methyl-terminated amorphous SiO2 with residual OH (2.8 Si-CH3 and 1.4 OH per nm²), a model of SiOCH, N,N-dimethylaniline adsorbed, 1.45 nm² cell by optB88-vdW//r2SCAN+rVV10 (remark: not checked against measurements; one patch of a glass that a learned potential made; the slab may have a lower form) => energy of molecular adsorption, with negative values meaning bound -1.11 eV
bare noncrystalline HfO2, MoOCl4 adsorbed, 1.19 nm² cell by r2SCAN+rVV10 (remark: one patch of a glass that a learned potential made; the adsorbed molecule has a nearly broken bond) => energy of molecular adsorption, with negative values meaning bound -2.93 eV
pristine Ru(0001), tricarbonyl(trimethylenemethane)ruthenium adsorbed on a full inhibitor layer of C6H6 (bound by C6H6 → C6H6*; 2.5 per nm²), less one molecule per cell,, 1.57 nm² cell by rev-vdW-DF2//r2SCAN+rVV10 (remark: not checked against measurements) => energy of molecular adsorption, with negative values meaning bound -3.50 eV
pristine W(110), HfCl4 adsorbed on a full inhibitor layer of (dimethylamino)dimethyl(octyl)silane (bound by SiMe2(nOct)(NMe2) → SiC11H26N* + CH3*; 1.3 per nm²), less one molecule per cell,, 1.48 nm² cell by r2SCAN+rVV10 (remark: not checked against measurements) => energy of molecular adsorption, with negative values meaning bound -2.61 eV